compound & symmetry & system & functional & remark & result \\
\hline
tetragonal Ag1 Al5 Cu1 Pt1 & P4mm & uniaxially strained by -1.5% along [001] & HSE06 & - & calculated Eg 0.00 eV \\
cubic Hf1 Mg1 Pt1 Zn1 & F-43m & - & TM & - & electronic DOS in a window of about ±0.4 eV centered on the Fermi energy 0.395 states/eV per atom \\
trigonal Cu2 La1 O4 Sc1 & P-3m1 & - & PBEsol & - & formation energy from the elements -2.26 eV/atom \\
K2TaNbO6 & R3m & - & PBEsol & doubtful & hole eff. mass (directional harmonic avg.) 1.409 mₑ \\
ZrTiNi2Si2 & P-4m2 & on the lattice of ZrTiPt2Si2 & HSE06 & - & calculated Eg 0.74 eV \\
tetragonal As4 Bi1 La5 & I4/mmm & uniaxially strained by -1% along [110] & r2SCAN & - & electronic DOS in a window of about ±0.2 eV centered on the Fermi energy 0.057 states/eV per atom; strain energy per atom 1.445 meV per atom; uniaxial stress (tension positive) -1.511 GPa \\
Pt2AgIn4 & R-3m & - & MACE-MPA-0 (machine-learned potential) & - & formation energy from the elements -0.36 eV/atom \\
tetragonal As1 Cu1 Hf1 Si1 & P4/nmm & [001], [100] shear strain component = +2.25% & r2SCAN & - & average nearest-neighbour interatomic distance 2.559 Å; minimum first-shell distance around Cu 2.478 Å; maximum first-shell Cu–neighbour separation r_max 2.582 Å \\
TaIrCo4 & F-43m & +1.5% biaxial strain in the (001) plane & r2SCAN & doubtful & mean atomic volume 12.5 Å3/atom \\
C7H5P & Pc & - & HSE06+D3 & - & ρ_calc 1.228 g/cc; average nearest-neighbour interatomic distance 1.164 Å; lattice parameter a 4.036 Å; unit cell dimension b 5.795 Å; cell length c 13.96 Å; conventional unit cell angle β 95.83 degrees \\
monoclinic Bi4 Ca1 O8 Sr1 & Cm & - & rev-vdW-DF2 & - & mean atomic volume 17.7 Å3/atom \\
rhombohedral Br6 In2 K1 Sc1 & R3 & at 3 GPa & PET-OMat-S (machine-learned potential) & - & mean atomic volume 31.1 Å3/atom \\